We ran HSE06-D3(BJ)//r2SCAN+rVV10 on the reaction O-AlMe(OiPr)* + H2O → O-Al(OH)(OiPr)* + CH4 (co-reactant's ligand exchange; following O-H* + AlMe2(OiPr) → O-AlMe(OiPr)* + CH4; the grafted Al is bonded to two O of the surface) on hydroxylated monoclinic ZrO2(-111), with 4.5 bridging OH per nm² (1.33 nm² cell) (remark: not checked against measurements; includes a rearrangement of the surface) and found that its adsorption energy before reaction (negative if bound) is -1.24 eV.

When the reaction O-AlMeCl* + NH2 → O-AlCl(CH2)* + NH3 (hydrogen abstraction by a radical; following O-H* + AlMe2Cl → O-AlMeCl* + CH4; the grafted Al is bonded to one O and one OH of the surface) on (101) face of α-cristobalite (SiO2) bearing 4.9 single silanols (≡Si–OH) per square nanometre (in-plane supercell area of 1.63 nm²) is calculated with r2SCAN+rVV10 (remark: not checked against measurements; no other adsorption site was searched), the adsorption energy before reaction (negative if bound) is -0.11 eV.

When the reaction In(CH3)3(g) → In(CH3)2* + CH3* (dissociative adsorption) at the two atoms of one dimer (bare Ge and bare Ge) on otherwise H-terminated Ge(001)-(2×1) (A = 2.56 nm² per surface cell) is calculated with RPBE//r2SCAN+rVV10 (remark: not checked against measurements), the adsorption energy before reaction (negative if bound) is 0.19 eV and the reaction energy (from the separated reactants to the product) is -1.45 eV.

We ran HSE06-D3(BJ)//r2SCAN+rVV10 on the reaction H2O(g) → OH* + H* (dissociative adsorption; OH goes to the Sn atom and H to the Ge atom) at the two atoms of one dimer (bare Ge and bare Sn) on otherwise H-terminated Ge(001)-(2×1) (A = 2.56 nm² per surface cell) (remark: not checked against measurements) and found that its adsorption energy before reaction (negative if bound) is -0.54 eV and its reaction energy (from the separated reactants to the product) is -0.89 eV.

When the reaction C2H4(g) → C2H4* (addition to dangling bonds; one C atom bonds to each site) at the two atoms of one dimer (bare C and bare C) on otherwise H-covered diamond(001)-2×1 (1.01 nm² cell) is calculated with ωB97M-V//r2SCAN+rVV10 (remark: not checked against measurements), the adsorption energy before reaction (negative if bound) is -0.25 eV and the reaction energy (from the separated reactants to the product) is -3.33 eV.

When the ligand transfer F* + Al(C2H5)3 → C2H5* + AlF(C2H5)2, which hands C2H5 to a top Li atom (originally bonded to 5 F) on LiF (100) (surface area of 1.18 nm² per cell) is calculated with ωB97M-V//r2SCAN+rVV10 (remark: not checked against measurements), the adsorption energy before reaction (negative if bound) is -1.18 eV, the reaction energy (from the separated reactants to the separated products) is 1.58 eV, the reaction energy (from the separated reactants to the adsorbed products, before desorption) is 0.78 eV and the desorption energy of the gaseous product is 0.80 eV.

When the reaction Si-N-H* + AlCl3 → Si-N-AlCl2* + HCl (next cycle's ligand exchange; following N-H* + SiCl4 → N-SiCl3* + HCl and then N-SiCl3* + NH3 → N-SiCl2(NH2)* + HCl and then N-SiCl2(NH2)* + NH3 → N-SiCl(NH2)2* + HCl and then N-SiCl(NH2)2* + NH3 → N-Si(NH2)3* + HCl; the grafted Si is bonded to one NH of the surface) on NH2/NH-terminated β-Si3N4(0001) (6.0 and 6.0 nm⁻², respectively) (in-plane supercell area of 1.50 nm²) is calculated with HSE06-D3(BJ)//r2SCAN+rVV10 with a ωB97M-V cluster correction (remark: not checked against measurements), the adsorption energy before reaction (negative if bound) is -2.52 eV, the reaction energy (from the separated reactants to the separated products) is -1.45 eV, the reaction energy (from the separated reactants to the adsorbed products, before desorption) is -1.72 eV and the desorption energy of the gaseous product is 0.27 eV.

When the etch step F2(g) → F (on 1 O) + F (on 1 Ti) (F2 breaking its F-F bond) on pristine (101) facet of anatase TiO2 (simulation cell of 1.16 nm²) is calculated with rev-vdW-DF2//r2SCAN+rVV10 (remark: not checked against measurements), the adsorption energy before reaction (negative if bound) is -0.22 eV and the reaction energy (from the separated reactants to the product) is -1.97 eV.

When the reaction OH* + EtOH → OEt* + H2O (surface group's replacement) on hydroxylated β-Ga2O3(010), with 5.8 terminal OH and 5.8 bridging OH per nm² (1.37 nm² cell) is calculated with rev-vdW-DF2//r2SCAN+rVV10 (remark: not checked against measurements), the adsorption energy before reaction (negative if bound) is -0.88 eV, the reaction energy (from the separated reactants to the separated products) is -0.07 eV, the reaction energy (from the separated reactants to the adsorbed products, before desorption) is -0.63 eV and the desorption energy of the gaseous product is 0.56 eV.

We ran RPBE//r2SCAN+rVV10 on the etch step CH3Cl(g) → CH3 (on 1 Ge) + Cl (on 1 Si) (CH3Cl breaking its C-Cl bond) on bare Si0.5Ge0.5(100) with buckled dimers (p(2×2)) (simulation cell of 1.22 nm²) (remark: not checked against measurements; one random arrangement of the alloy) and found that its adsorption energy before reaction (negative if bound) is 0.11 eV and its reaction energy (from the separated reactants to the product) is -1.97 eV.

We ran HSE06-D3(BJ)//r2SCAN+rVV10 on the reaction H(g) + SiH2Cl* → SiH2* + HCl(g) (abstraction by a radical) at a surface Si atom on otherwise H-covered 4H-SiC(0001) (a neighbouring Si bears H, 0.98 nm² cell) (remark: not checked against measurements) and found that its adsorption energy before reaction (negative if bound) is 0.00 eV, its reaction energy (from the separated reactants to the separated products) is -0.14 eV, its reaction energy (from the separated reactants to the adsorbed products, before desorption) is -0.29 eV and its desorption energy of the gaseous product is 0.15 eV.

We ran rev-vdW-DF2//r2SCAN+rVV10 on the reaction H2(g) + C2H5* → H* + C2H6(g) (exchange with a surface group; the molecule's H atom bonds to the surface group's C atom, and the rest of the molecule stays on the surface) at a surface Al atom on AlN(11-20), otherwise clean (hydrogen attached to an adjacent nitrogen atom, in-plane cell area 1.07 nm²) (remark: not checked against measurements) and found that its adsorption energy before reaction (negative if bound) is -0.16 eV and its reaction energy (from the separated reactants to the separated products) is -0.18 eV.

When the reaction O-H* + GaCl3 → O-GaCl2* + HCl (first ligand exchange) on hydroxylated rutile SnO2(110) with 4.7 terminal and 4.7 bridging OH groups per nm² (A = 1.29 nm² per surface cell) is calculated with HSE06-D3(BJ)//r2SCAN+rVV10 (remark: not checked against measurements; other bonds change too; sensitive to the slab's thickness), the adsorption energy before reaction (negative if bound) is -1.98 eV.

When the reaction H2S → SH* + H* (dissociative adsorption) on bare TiN(100) (1.16 nm² cell) is calculated with RPBE//r2SCAN+rVV10 (remark: not checked against measurements; its electronic state is in doubt), the adsorption energy before reaction (negative if bound) is -0.03 eV, the reaction energy (from the separated reactants to the product) is -0.14 eV and the reaction energy (from the separated reactants to the product, at the best site found) is -0.28 eV.

When the reaction PH3(g) → PH2* + H* (dissociative adsorption; PH2 goes to the Ga atom and H to the Sb atom) at two bonded surface atoms (bare Ga and bare Sb) on clean GaAs (110) (A = 1.35 nm² per surface cell) is calculated with rev-vdW-DF2//r2SCAN+rVV10 (remark: not checked against measurements), the adsorption energy before reaction (negative if bound) is -0.64 eV and the reaction energy (from the separated reactants to the product) is 0.17 eV.

When the reaction InCH3(g) + NH2* → NH(InH(CH3))* (insertion in a surface bond) at a surface In atom on H-precovered InN(0001), reaction site excepted (0.75 ML H coverage, H on an adjacent In, 1.30 nm² surface cell) is calculated with rev-vdW-DF2//r2SCAN+rVV10 (remark: not checked against measurements; the surface rearranged as it relaxed), the adsorption energy before reaction (negative if bound) is -2.23 eV and the reaction energy (from the separated reactants to the product) is -0.65 eV.

We ran HSE06-D3(BJ)//r2SCAN+rVV10 on the reaction O-H* + Cu(hfac)(vtms) → O-Cu(vtms)* + Hhfac (first ligand exchange; vtms = vinyltrimethylsilane) on hydroxylated monoclinic-phase HfO2 (-111), OH site density 2.3 per nm² terminal plus 2.3 per nm² bridging (A = 1.31 nm² per surface cell) (remark: not checked against measurements; a bond of the adsorbed molecule has already changed; other bonds change too) and found that its adsorption energy before reaction (negative if bound) is -2.15 eV.

We ran HSE06-D3(BJ)//r2SCAN+rVV10 with a ωB97M-V cluster correction on the etch step (*Si)(*SiH)2Si(OH) + HF(g) → (*SiH)2SiF(OH) + *SiH (HF breaking the Si-Si back bond) on Si(110) surface with each topmost Si atom bonded to one H atom (simulation cell of 1.25 nm²) (remark: not checked against measurements) and found that its adsorption energy before reaction (negative if bound) is -0.41 eV and its reaction energy (from the separated reactants to the product) is -0.97 eV.